Calculated properties

| Formula | Theory | Remark | log10(k_des/s⁻¹) at 200 °C | log10(k_des/s⁻¹) at 300 °C | log10(k_des/s⁻¹) at 400 °C |
|---|---|---|---|---|---|
| Zn(N(CH3)2)(C2H5) adsorbed on Mo(110) | detailed balance with unit sticking on optB88-vdW//rev-vdW-DF2 | the same calculation in rev-vdW-DF2 missed its lab check on binding energies | -11.4 | -6.4 | -2.9 |